According to r2SCAN, Al₂GaBP₄ (R3m) has a volume of 18.3 Å3/atom. According to PBEsol, ordered Hf₀.₅Zr₀.₅W₂ (F4̄3m) has a volume of 18.0 Å3/atom. According to r2SCAN, ordered LiBa₀.₅Ca₀.₅Sb₀.₂₅As₀.₇₅ (Cm) has a volume of 24.7 Å3/atom. According to PET-OMat-S+D3(BJ) (machine-learned potential), AgBS2 (C2/c) (-3% biaxial strain in the (001) plane) has a volume of 18.1 Å3/atom.